Calculated properties

bismuth atom replacing sulfur in a free-standing 2H-WS2 monolayer / r2SCAN+rVV10 (remark: not checked against measurements) / formation energy of the neutral defect relative to solid Bi and α-S: 3.04 eV
Au adatom on free-standing penta-PdSe2 monolayer / rev-vdW-DF2 (remark: depends on the cell's size; not checked against measurements) / formation enthalpy of the neutral defect with respect to fcc Au: 1.64 eV